{"compound": "polar orthorhombic HfO2", "space_group": "No. 29", "system": "substitutional zirconium on the hafnium site complexed with an oxygen vacancy, charge +1, spin 1/2, on the O site with 3 Hf at a mean 2.10 Å, about C1 symmetry, nucleus: O with 3 Hf at 2.13 to 2.27 Å and 1 Zr at 2.16 Å, 2.16 Å from the atom with the most spin", "method": "r2SCAN on HSE06 geometries", "remark": "the electron may be partly the host's own", "electric quadrupole interaction constant eQV_zz/h of O-17 [MHz]": -1.24, "Voronoi spin population of the atom [electrons]": 0.015}
{"compound": "monoclinic ZrO2", "space_group": "P21/c", "system": "Mg on Zr's site next to Y on Zr's site, charge 0, spin 1/2, about C1 symmetry, nucleus: O with 1 O at 1.32 Å, 1 Mg at 2.30 Å and 1 Zr at 2.32 Å, with the most spin", "method": "DD-PBE0 on HSE06 geometries", "remark": "the sign means little, as η is near 1", "electric quadrupole interaction constant eQV_zz/h of O-17 [MHz]": 15.1}